Q: What does DFT (PBEsol) give for the band of the Si-H stretch of SiH bonded to Ge and two Si (one mode per cell) at the reacting site after the step GeH3* → GeH* + H2(g) (at two bonded surface atoms (Ge-GeH3 and Ge-H)) on otherwise H-covered Si(110) (1.3 nm² cell) (remark: not checked against measurements; the product may have lower forms)?
A: The infrared intensity I$_⊥$ (per cell, field perpendicular to the surface plane) is 2.6 km/mol.

Q: What does DFT (PBEsol) give for the band of the symmetric C-H stretch of CH3 bonded to Si (2 modes per cell) at the reacting site before the step O-H* + O-SiMe2(NMe2)* → (O)2SiMe2* + HNMe2 (earlier: SiMe2(NMe2)2 binds at O-H and loses NMe2 as HNMe2) on amorphous SiO2 with 4.1 OH per nm² (1.5 nm² cell) (remark: not checked against measurements; one small patch, and a learned potential made the glass; rough, from few k-points)?
A: The infrared band strength per cell, summed over the two in-plane axes is 2.7 km/mol.